First-principles data

Within PET-OMat-S (machine-learned potential), Pb₈Si₇C (R3m) (remark: without LO-TO splitting) is found to have a highest Γ-point phonon frequency of 429 cm-1.
Within PET-MAD-S 1.6+D3(BJ) (machine-learned potential), Mo₂AgYO₈ (P3̄m1) (remark: without LO-TO splitting) is found to have a highest Γ-point phonon frequency of 953 cm-1.
Mn4Pd8MgZnBi2 (C2/m) was studied in r²SCAN (remark: without LO-TO splitting), where its highest Γ-point phonon frequency equals 290 cm-1.
Within GGA-PBEsol, RuV₁₀ (C2/m) (remark: without LO-TO splitting) is found to have a highest Γ-point phonon frequency of 291 cm-1.
Within GGA-PBEsol, Ru₃UB₂ (P6/mmm) (remark: without LO-TO splitting) is found to have a highest Γ-point phonon frequency of 690 cm-1.
In2TiN3 (Cmmm) was studied in GGA-PBEsol (remark: without LO-TO splitting), where its highest Γ-point phonon frequency equals 559 cm-1.
Sr3ZnO4 (Pm-3m) was studied in rigid-ion Morse (force field) (remark: without LO-TO splitting), where its highest Γ-point phonon frequency equals 485 cm-1.
Within MACE-MPA-0 (machine-learned potential), Mg₃HgSTe₃ (R3m) (remark: without LO-TO splitting) is found to have a highest Γ-point phonon frequency of 337 cm-1.
TmRbSe₂ (R3̄m) was studied in SevenNet-l3i5 (machine-learned potential) (remark: without LO-TO splitting), where its highest Γ-point phonon frequency equals 163 cm-1.
CuZn2P2O8 (P-1) was studied in MACE-MPA-0 (machine-learned potential) (remark: without LO-TO splitting), where its highest Γ-point phonon frequency equals 1020 cm-1.
ZrHfSi₂C₄ (P3m1) was studied in PET-OMat-S (machine-learned potential) (remark: without LO-TO splitting), where its highest Γ-point phonon frequency equals 834 cm-1.
Lu6Zn4CdSi (Cmmm) was studied in PET-MAD-S 1.6 (machine-learned potential) (remark: without LO-TO splitting), where its highest Γ-point phonon frequency equals 248 cm-1.
C₈H₁₀N₂ (P2₁/c) was studied in r2SCAN+D3(BJ) (remark: without LO-TO splitting), where its highest Γ-point phonon frequency equals 3106 cm-1.
Within SevenNet-l3i5 (machine-learned potential), Zn2Ga3AlIn2 (Immm) (remark: without LO-TO splitting) is found to have a highest Γ-point phonon frequency of 128 cm-1.
Mo₅VGe₂ (P4̄m2) was studied in MACE-MPA-0 (machine-learned potential) (remark: without LO-TO splitting), where its highest Γ-point phonon frequency equals 260 cm-1.
Mn₈CrVHf₆ (I4/mmm) was studied in GGA-PBEsol (remark: doubtful; without LO-TO splitting), where its highest Γ-point phonon frequency equals 300 cm-1.
Ga₃IrNb₂ (R3̄m) was studied in PET-OMat-S (machine-learned potential) (remark: without LO-TO splitting), where its highest Γ-point phonon frequency equals 331 cm-1.
Pt₂RhAg₅ (P3m1) was studied in MACE-MPA-0 (machine-learned potential) (remark: without LO-TO splitting), where its highest Γ-point phonon frequency equals 157 cm-1.
Within BEEF-vdW, Sn₂CaTe₃ (P3̄m1) (remark: without LO-TO splitting) is found to have a highest Γ-point phonon frequency of 175 cm-1.
Within PET-OMat-S (machine-learned potential), InAgPd₂Sc₄ (R3̄m) (remark: without LO-TO splitting) is found to have a highest Γ-point phonon frequency of 210 cm-1.
CuPo (F4̄3m) was studied in PET-MAD-S 1.6 (machine-learned potential) (remark: without LO-TO splitting), where its highest Γ-point phonon frequency equals 181 cm-1.
Ga₃NbHf₄ (I4/mmm) was studied in MACE-MPA-0 (machine-learned potential) (remark: without LO-TO splitting), where its highest Γ-point phonon frequency equals 174 cm-1.
Within PET-OMat-S (machine-learned potential), Zn₅Hg₂Se₂Te₅ (R3m) (remark: without LO-TO splitting) is found to have a highest Γ-point phonon frequency of 203 cm-1.
Within EAM (force field), NiCo₂Fe (I4/mmm) (remark: without LO-TO splitting) is found to have a highest Γ-point phonon frequency of 312 cm-1.
Within GGA-PBEsol, AuBa (Pm3̄m) (remark: without LO-TO splitting) is found to have a highest Γ-point phonon frequency of 80 cm-1.
Within PET-MAD-S 1.6 (machine-learned potential), Bi₂Pb₂KRb (P3m1) (remark: without LO-TO splitting) is found to have a highest Γ-point phonon frequency of 120 cm-1.
Ca3Sn2GeF18 (R32) was studied in PET-MAD-S 1.6 (machine-learned potential) (remark: without LO-TO splitting), where its highest Γ-point phonon frequency equals 607 cm-1.
Ge₇S₆Se (R3̄) was studied in PET-MAD-S 1.6 (machine-learned potential) (remark: without LO-TO splitting), where its highest Γ-point phonon frequency equals 243 cm-1.
C₃₄H₂₀F₄O₂ (P1̄) (at p = 1.5 GPa) was studied in rVV10 (remark: without LO-TO splitting), where its highest Γ-point phonon frequency equals 3159 cm-1.
Within MACE-MPA-0 (machine-learned potential), Al₂YLa₃O₉ (P3m1) (remark: without LO-TO splitting) is found to have a highest Γ-point phonon frequency of 706 cm-1.
ZnSr₄ (I4/mmm) was studied in HSE (remark: without LO-TO splitting), where its highest Γ-point phonon frequency equals 108 cm-1.
BiAuPd₅ (P4/mmm) was studied in GGA-PBEsol (remark: without LO-TO splitting), where its highest Γ-point phonon frequency equals 201 cm-1.